Calculated properties

[r²SCAN] TaAs (tantalum arsenide) [P-62m, hexagonal]: mean atomic volume = 19.9 Å³/atom
[AM05] BaMg2LaFe [P4/mmm, tetragonal]: mean atomic volume = 27.6 Å³/atom
[SevenNet-l3i5 (machine-learned potential)] HfZr2N [Cmmm, orthorhombic] (remark: without LO-TO splitting): highest-frequency Γ mode without LO–TO splitting = 491 cm-1
[GGA-PBEsol] WCu3 [Fm-3m, cubic]: mean atomic volume = 12.5 Å³/atom
[DFT-LDA] AlPSnS [P3m1, trigonal]: elastic stiffness c33 = 30.44 GPa, elastic stiffness c44 = 19.82 GPa, Voigt-Reuss-Hill Poisson ratio ν_VRH = 0.237
[HSE] In3Al2PSb4 [C2, monoclinic], (001)-plane biaxial strain: -1.5%: conduction-band effective mass = 0.08 m₀
[GGA-PBEsol] Mn2S3 (manganese(III) sulfide) [R-3c, rhombohedral]: mean atomic volume = 14.5 Å³/atom
[GGA-PBEsol] Hg3ZnS2Se2 [P3m1, trigonal], [1-100] axis strained by +1%, remaining dimensions unchanged: elastic strain energy = 0.459 meV/atom, tension-positive uniaxial stress = 0.714 GPa
[r²SCAN] KTlBr2 [R-3m, rhombohedral]: formation enthalpy = -1.57 eV per atom
[PET-MAD-S 1.6 (machine-learned potential)] CaAgSn2 [P4/nmm, tetragonal]: bulk modulus = 44 GPa
[rev-vdW-DF2] MgGeO3 (magnesium metagermanate) [P21/m, monoclinic], uniaxially strained by +3% along [010] (remark: doubtful): harmonic mean of the directional hole effective masses = 3.735 m₀
[GGA-PBEsol] Na3Nb2S11 [C2/c, monoclinic]: crystallographic density Dx = 2.661 g/cm3, ⟨dNN⟩ = 2.274 Å, unit-cell parameter a = 33.74 Å, unit-cell edge length b = 7.723 Å, lattice constant c = 12.00 Å, interaxial angle β in the conventional cell = 104.2 deg
[SevenNet-0 (machine-learned potential)] Ba2Ru2O7 [Fd-3m, cubic]: vL (polycrystal) = 5.808 km s⁻¹, polycrystalline transverse sound velocity = 2.936 km s⁻¹, Debye temperature ΘD from the average sound velocity = 403.1 K
[r²SCAN] Pt2SSe [P-4m2]: formation enthalpy = -0.45 eV per atom
[optB88-vdW] SbF5 (antimony pentafluoride) [I4/m, tetragonal]: calculated electronic band gap = 2.75 eV
[GGA-PBEsol] In4BiS3 [I4/mmm, tetragonal], under 3 GPa: mean atomic volume = 22.9 Å³/atom